Simulation summary

rhombohedral CrIr2Pd (space group R-3m, #166) | r2SCAN | mean Bader basin volume (Cr): 9.6 Å³ | mean Bader basin volume (Ir): 16.2 Å³ | mean Bader basin volume (Pd): 14.2 Å³
tetragonal Ti3Ru2Ag (space group P4/mmm, #123) | r2SCAN | mean Bader basin volume (Ti): 10.0 Å³ | mean Bader basin volume (Ru): 20.4 Å³ | mean Bader basin volume (Ag): 21.5 Å³
tetragonal FrEuBi (space group P4/nmm, #129) | r2SCAN+rVV10 | mean Bader basin volume (Fr): 51.4 Å³ | mean Bader basin volume (Eu): 26.6 Å³ | mean Bader basin volume (Bi): 65.5 Å³
orthorhombic LaAgZn (space group Pnma, #62) | r2SCAN | mean Bader basin volume (La): 23.9 Å³ | mean Bader basin volume (Ag): 25.5 Å³ | mean Bader basin volume (Zn): 20.4 Å³
tetragonal Ba2Rh4Sb3As (space group P-4m2, #115) | r2SCAN | mean Bader basin volume (Ba): 24.4 Å³ | mean Bader basin volume (Rh): 21.2 Å³ | mean Bader basin volume (Sb): 23.6 Å³ | mean Bader basin volume (As): 20.4 Å³
hexagonal NiO2 (nickel dioxide) (space group P63mc, #186) | r2SCAN+U+rVV10 | mean Bader basin volume (Ni): 6.7 Å³ | mean Bader basin volume (O): 11.1 Å³
monoclinic Na2Y3(TeO3)4Cl3 (space group C2/c, #15) | r2SCAN | mean Bader basin volume (Na): 9.1 Å³ | mean Bader basin volume (Y): 12.2 Å³ | mean Bader basin volume (Te): 18.5 Å³ | mean Bader basin volume (Cl): 31.0 Å³ | mean Bader basin volume (O): 14.5 Å³
cubic YAg3Ti4O12 (space group Im-3, #204) | r2SCAN | mean Bader basin volume (Ag): 14.8 Å³ | mean Bader basin volume (Y): 12.2 Å³ | mean Bader basin volume (Ti): 6.8 Å³ | mean Bader basin volume (O): 11.3 Å³
trigonal Rh2Ir2Cu (space group P-3m1, #164) | r2SCAN | mean Bader basin volume (Rh): 14.1 Å³ | mean Bader basin volume (Ir): 14.3 Å³ | mean Bader basin volume (Cu): 11.4 Å³
tetragonal Y2Ni3CuSi4 (space group P-4m2, #115) | r2SCAN | mean Bader basin volume (Y): 14.3 Å³ | mean Bader basin volume (Ni): 15.0 Å³ | mean Bader basin volume (Cu): 13.8 Å³ | mean Bader basin volume (Si): 15.3 Å³
monoclinic Ca2HfNbN4 (space group P2/m, #10) | r2SCAN | mean Bader basin volume (Ca): 11.3 Å³ | mean Bader basin volume (Hf): 10.7 Å³ | mean Bader basin volume (Nb): 10.9 Å³ | mean Bader basin volume (N): 13.9 Å³
tetragonal FePd9Sb2 (space group P4/mmm, #123) | r2SCAN | mean Bader basin volume (Fe): 11.1 Å³ | mean Bader basin volume (Pd): 15.8 Å³ | mean Bader basin volume (Sb): 17.0 Å³